Computed values

compound	space group	case	functional	ionisation energy [eV]
(102) chalcopyrite ZnSiN<sub>2</sub> surface	-	N-terminated, with Zn<sub>2</sub>Si<sub>2</sub>N<sub>2</sub> beneath, from the bulk band edges	r²SCAN	6.6
(010) α-Na<sub>3</sub>AlH<sub>6</sub> surface	-	H-terminated, with H beneath, from the bulk band edges	r²SCAN	5.3
(001) SrVN<sub>2</sub> surface	P2<sub>1</sub>/c, no. 14	Sr-terminated, with N beneath, from the bulk band edges	r²SCAN	2.6
(01-12) rhombohedral CoZrF<sub>6</sub> surface	R-3, no. 148	terminated by half a layer of F, with 2 F and CoZr beneath, from the bulk band edges	r2SCAN+U	8.1
(210) ordered Sr<sub>0.5</sub>Ca<sub>0.5</sub>TiO<sub>3</sub> surface	Pmc2<sub>1</sub>, no. 26	O-terminated, with O, O and SrCaTi<sub>2</sub> beneath, from the bulk band edges	r²SCAN	6.8
Ag2HfTe3	C2/m	(100) surface, ending in Ag over Te, from the bulk band edges	r2SCAN+rVV10	4.7
(001) BaCrF<sub>5</sub> surface	P2<sub>1</sub>2<sub>1</sub>2<sub>1</sub>, no. 19	terminated by 2 F, with BaF beneath, from the bulk band edges	r2SCAN+U	6.1
Sr3GaP3	Cmce	(001) surface, ending in Sr over 2 Sr, from the bulk band edges	HSE	3.6